Simulation summary

With scalar-relativistic LDA, we obtain for an isolated Ne⁰–Al⁰ atom pair (lowest potential curve found, separated-atom asymptote set to zero) (remark: not checked against measurements) an interatomic potential at 1.5 Å of 2.987 eV, an interatomic potential at 1.6 Å of 2.035 eV, an interatomic potential at 1.8 Å of 0.984 eV, an interatomic potential at 2 Å of 0.467 eV, an interatomic potential at 2.2 Å of 0.197 eV and an interatomic potential at 2.4 Å of 0.057 eV.
With scalar-relativistic r²SCAN, we obtain for an isolated pair of neutral Kr and Sr atoms (lowest electronic state found, relative to the separate atoms) (remark: not checked against measurements) an interatomic potential at 0.3 Å of 8699.4 eV, an interatomic potential at 0.35 Å of 5866.4 eV, an interatomic potential at 0.4 Å of 4065.7 eV, an interatomic potential at 0.45 Å of 2940.0 eV, an interatomic potential at 0.5 Å of 2191.3 eV and an interatomic potential at 0.6 Å of 1178.1 eV.
With scalar-relativistic PBE0, we obtain for an isolated Mn⁰–Re⁰ atom pair (lowest potential curve found, separated-atom asymptote set to zero) (remark: not checked against measurements; lacks spin-orbit coupling, which matters here) an interatomic potential at 1 Å of 127.2 eV, an interatomic potential at 1.1 Å of 74.50 eV, an interatomic potential at 1.2 Å of 43.05 eV, an interatomic potential at 1.3 Å of 24.41 eV, an interatomic potential at 1.4 Å of 13.56 eV and an interatomic potential at 1.5 Å of 7.408 eV.
Calculations on an isolated pair of neutral W and Ir atoms (lowest electronic state found, relative to the separate atoms) with scalar-relativistic LDA (remark: not checked against measurements) yield an interatomic potential at 0.45 Å of 7489.4 eV, an interatomic potential at 0.5 Å of 5263.6 eV, an interatomic potential at 0.6 Å of 2652.3 eV, an interatomic potential at 0.7 Å of 1441.3 eV, an interatomic potential at 0.8 Å of 816.8 eV and an interatomic potential at 0.9 Å of 474.6 eV.
Calculations on an isolated Mn⁰–Mo⁰ atom pair (lowest potential curve found, separated-atom asymptote set to zero) with scalar-relativistic MP2 (remark: not checked against measurements) yield an interatomic potential at 2.2 Å of 0.334 eV.
With scalar-relativistic PBE0, we obtain for an isolated Ni⁰–Bi⁰ atom pair (lowest potential curve found, separated-atom asymptote set to zero) (remark: not checked against measurements) an interatomic potential at 0.35 Å of 8179.5 eV, an interatomic potential at 0.4 Å of 5613.9 eV, an interatomic potential at 0.45 Å of 3978.2 eV, an interatomic potential at 0.5 Å of 2864.2 eV, an interatomic potential at 0.6 Å of 1515.9 eV and an interatomic potential at 0.7 Å of 848.1 eV.
Calculations on an isolated pair of neutral Rh and Bi atoms (lowest electronic state found, relative to the separate atoms) with scalar-relativistic ωB97M-V (remark: not checked against measurements; lacks spin-orbit coupling, which matters here) yield an interatomic potential at 1.2 Å of 135.2 eV, an interatomic potential at 1.3 Å of 87.76 eV, an interatomic potential at 1.4 Å of 56.59 eV, an interatomic potential at 1.5 Å of 36.01 eV, an interatomic potential at 1.6 Å of 22.22 eV and an interatomic potential at 1.8 Å of 7.131 eV.
Calculations on an isolated pair of neutral S and Cu atoms (lowest electronic state found, relative to the separate atoms) with scalar-relativistic PBE0 (remark: not checked against measurements) yield an interatomic potential at 0.2 Å of 8806.0 eV, an interatomic potential at 0.25 Å of 5502.3 eV, an interatomic potential at 0.3 Å of 3583.9 eV, an interatomic potential at 0.35 Å of 2401.6 eV, an interatomic potential at 0.4 Å of 1666.6 eV and an interatomic potential at 0.45 Å of 1199.3 eV.
With scalar-relativistic MP2, we obtain for an isolated O⁰–Rh⁰ atom pair (lowest potential curve found, separated-atom asymptote set to zero) (remark: not checked against measurements) an interatomic potential at 0.3 Å of 2784.1 eV, an interatomic potential at 0.35 Å of 1892.9 eV, an interatomic potential at 0.4 Å of 1339.8 eV, an interatomic potential at 0.45 Å of 977.6 eV, an interatomic potential at 0.5 Å of 722.7 eV and an interatomic potential at 0.6 Å of 389.7 eV.
Calculations on an isolated Ni⁰–La⁰ atom pair (lowest potential curve found, separated-atom asymptote set to zero) with scalar-relativistic ωB97M-V (remark: not checked against measurements) yield an interatomic potential at 0.7 Å of 702.2 eV, an interatomic potential at 0.8 Å of 411.1 eV, an interatomic potential at 0.9 Å of 239.8 eV, an interatomic potential at 1 Å of 140.9 eV, an interatomic potential at 1.1 Å of 83.98 eV and an interatomic potential at 1.2 Å of 50.34 eV.
With scalar-relativistic r²SCAN, we obtain for an isolated O⁰–Ar⁰ atom pair (lowest potential curve found, separated-atom asymptote set to zero) (remark: not checked against measurements) an interatomic potential at 2.4 Å of 0.126 eV, an interatomic potential at 2.6 Å of 0.033 eV and an interatomic potential at 2.8 Å of -0.002 eV.
Calculations on an isolated Mg⁰–Zn⁰ atom pair (lowest potential curve found, separated-atom asymptote set to zero) with scalar-relativistic r²SCAN (remark: not checked against measurements) yield an interatomic potential at 1.8 Å of 4.017 eV, an interatomic potential at 2 Å of 2.107 eV, an interatomic potential at 2.2 Å of 1.037 eV, an interatomic potential at 2.4 Å of 0.453 eV, an interatomic potential at 2.6 Å of 0.146 eV and an interatomic potential at 2.8 Å of -0.005 eV.
Calculations on an isolated pair of neutral N and Tl atoms (lowest electronic state found, relative to the separate atoms) with scalar-relativistic PBE0 (remark: not checked against measurements) yield an interatomic potential at 0.2 Å of 8914.5 eV, an interatomic potential at 0.25 Å of 5540.4 eV, an interatomic potential at 0.3 Å of 3608.1 eV, an interatomic potential at 0.35 Å of 2430.8 eV, an interatomic potential at 0.4 Å of 1700.6 eV and an interatomic potential at 0.45 Å of 1226.6 eV.
Calculations on an isolated Ca⁰–In⁰ atom pair (lowest potential curve found, separated-atom asymptote set to zero) with scalar-relativistic CCSD(T) (remark: not checked against measurements) yield an interatomic potential at 1.3 Å of 50.59 eV, an interatomic potential at 1.4 Å of 35.51 eV, an interatomic potential at 1.5 Å of 25.14 eV, an interatomic potential at 1.6 Å of 17.95 eV, an interatomic potential at 1.8 Å of 9.387 eV and an interatomic potential at 2 Å of 4.953 eV.
Calculations on an isolated Cu⁰–Sb⁰ atom pair (lowest potential curve found, separated-atom asymptote set to zero) with scalar-relativistic ωB97M-V (remark: not checked against measurements) yield an interatomic potential at 2.2 Å of -1.724 eV.
With scalar-relativistic ωB97M-V, we obtain for an isolated Cl⁰–Zn⁰ atom pair (lowest potential curve found, separated-atom asymptote set to zero) (remark: not checked against measurements) an interatomic potential at 1.1 Å of 45.73 eV, an interatomic potential at 1.2 Å of 29.16 eV, an interatomic potential at 1.3 Å of 17.99 eV, an interatomic potential at 1.4 Å of 10.50 eV, an interatomic potential at 1.5 Å of 5.546 eV and an interatomic potential at 1.6 Å of 2.329 eV.
With scalar-relativistic CCSD(T), we obtain for an isolated Si⁰–Rb⁰ atom pair (lowest potential curve found, separated-atom asymptote set to zero) (remark: not checked against measurements) an interatomic potential at 1.3 Å of 36.48 eV, an interatomic potential at 1.4 Å of 25.05 eV, an interatomic potential at 1.5 Å of 17.35 eV, an interatomic potential at 1.6 Å of 12.15 eV, an interatomic potential at 1.8 Å of 6.141 eV and an interatomic potential at 2 Å of 3.146 eV.
Calculations on an isolated pair of neutral Br and Xe atoms (lowest electronic state found, relative to the separate atoms) with scalar-relativistic CCSD(T) (remark: not checked against measurements) yield an interatomic potential at 1.4 Å of 55.69 eV, an interatomic potential at 1.5 Å of 38.99 eV, an interatomic potential at 1.6 Å of 27.52 eV, an interatomic potential at 1.8 Å of 14.05 eV, an interatomic potential at 2 Å of 7.056 eV and an interatomic potential at 2.2 Å of 3.424 eV.
With scalar-relativistic r²SCAN, we obtain for an isolated pair of neutral Mg and Kr atoms (lowest electronic state found, relative to the separate atoms) (remark: not checked against measurements) an interatomic potential at 3 Å of 0.281 eV, an interatomic potential at 3.25 Å of 0.154 eV, an interatomic potential at 3.5 Å of 0.078 eV and an interatomic potential at 3.75 Å of 0.036 eV.
Calculations on an isolated Mg⁰–Si⁰ atom pair (lowest potential curve found, separated-atom asymptote set to zero) with scalar-relativistic MP2 (remark: not checked against measurements) yield an interatomic potential at 2.4 Å of -0.759 eV.
Calculations on an isolated P⁰–Ge⁰ atom pair (lowest potential curve found, separated-atom asymptote set to zero) with scalar-relativistic LDA (remark: not checked against measurements) yield an interatomic potential at 1.8 Å of -3.469 eV and an interatomic potential at 2 Å of -4.343 eV.
Calculations on an isolated Ti⁰–Cs⁰ atom pair (lowest potential curve found, separated-atom asymptote set to zero) with scalar-relativistic ωB97M-V (remark: not checked against measurements) yield an interatomic potential at 1.3 Å of 58.06 eV, an interatomic potential at 1.4 Å of 40.69 eV, an interatomic potential at 1.5 Å of 28.31 eV, an interatomic potential at 1.6 Å of 19.62 eV, an interatomic potential at 1.8 Å of 9.352 eV and an interatomic potential at 2 Å of 4.354 eV.
With scalar-relativistic PBE0, we obtain for an isolated He⁰–Ba⁰ atom pair (lowest potential curve found, separated-atom asymptote set to zero) (remark: not checked against measurements) an interatomic potential at 3.75 Å of 0.054 eV and an interatomic potential at 4 Å of 0.032 eV.
Calculations on an isolated pair of neutral He and Cs atoms (lowest electronic state found, relative to the separate atoms) with scalar-relativistic Hartree-Fock (remark: not checked against measurements) yield an interatomic potential at 2.4 Å of 0.480 eV, an interatomic potential at 2.6 Å of 0.289 eV, an interatomic potential at 2.8 Å of 0.190 eV, an interatomic potential at 3 Å of 0.136 eV, an interatomic potential at 3.25 Å of 0.098 eV and an interatomic potential at 3.5 Å of 0.075 eV.
Calculations on an isolated Zn⁰–Hg⁰ atom pair (lowest potential curve found, separated-atom asymptote set to zero) with scalar-relativistic Hartree-Fock (remark: not checked against measurements) yield an interatomic potential at 2.4 Å of 1.175 eV, an interatomic potential at 2.6 Å of 0.711 eV and an interatomic potential at 2.8 Å of 0.451 eV.
With scalar-relativistic PBE0, we obtain for an isolated Cl⁰–Cs⁰ atom pair (lowest potential curve found, separated-atom asymptote set to zero) (remark: not checked against measurements) an interatomic potential at 0.6 Å of 964.9 eV, an interatomic potential at 0.7 Å of 584.9 eV, an interatomic potential at 0.8 Å of 379.7 eV, an interatomic potential at 0.9 Å of 257.2 eV, an interatomic potential at 1 Å of 177.7 eV and an interatomic potential at 1.1 Å of 123.4 eV.
With scalar-relativistic ωB97M-V, we obtain for an isolated La⁰–Os⁰ atom pair (lowest potential curve found, separated-atom asymptote set to zero) (remark: not checked against measurements; lacks spin-orbit coupling, which matters here) an interatomic potential at 1.1 Å of 193.1 eV, an interatomic potential at 1.2 Å of 117.4 eV, an interatomic potential at 1.3 Å of 70.34 eV, an interatomic potential at 1.4 Å of 40.86 eV, an interatomic potential at 1.5 Å of 22.29 eV and an interatomic potential at 1.6 Å of 10.68 eV.
With scalar-relativistic PBE0, we obtain for an isolated Mn⁰–Ta⁰ atom pair (lowest potential curve found, separated-atom asymptote set to zero) (remark: not checked against measurements; lacks spin-orbit coupling, which matters here) an interatomic potential at 1 Å of 119.0 eV, an interatomic potential at 1.1 Å of 68.49 eV, an interatomic potential at 1.2 Å of 38.57 eV, an interatomic potential at 1.3 Å of 20.84 eV, an interatomic potential at 1.4 Å of 10.58 eV and an interatomic potential at 1.5 Å of 4.925 eV.
Calculations on an isolated pair of neutral Cr and As atoms (lowest electronic state found, relative to the separate atoms) with scalar-relativistic CCSD(T) (remark: not checked against measurements) yield an interatomic potential at 1.6 Å of 5.481 eV, an interatomic potential at 1.8 Å of 0.642 eV, an interatomic potential at 2 Å of -1.196 eV and an interatomic potential at 2.2 Å of -1.717 eV.
Calculations on an isolated Y⁰–Zr⁰ atom pair (lowest potential curve found, separated-atom asymptote set to zero) with scalar-relativistic MP2 (remark: not checked against measurements; far from CCSD(T), as second order isn't enough) yield an interatomic potential at 1.6 Å of 13.07 eV.
Calculations on an isolated pair of neutral Mo and Ta atoms (lowest electronic state found, relative to the separate atoms) with scalar-relativistic LDA (remark: not checked against measurements) yield an interatomic potential at 0.35 Å of 10238.5 eV, an interatomic potential at 0.4 Å of 7009.1 eV, an interatomic potential at 0.45 Å of 4904.3 eV, an interatomic potential at 0.5 Å of 3446.1 eV, an interatomic potential at 0.6 Å of 1808.8 eV and an interatomic potential at 0.7 Å of 1024.0 eV.
Calculations on an isolated H⁰–Bi⁰ atom pair (lowest potential curve found, separated-atom asymptote set to zero) with scalar-relativistic r²SCAN (remark: not checked against measurements; lacks spin-orbit coupling, which matters here) yield an interatomic potential at 0.5 Å of 151.5 eV, an interatomic potential at 0.6 Å of 87.24 eV, an interatomic potential at 0.7 Å of 52.62 eV, an interatomic potential at 0.8 Å of 32.40 eV, an interatomic potential at 0.9 Å of 19.81 eV and an interatomic potential at 1 Å of 11.69 eV.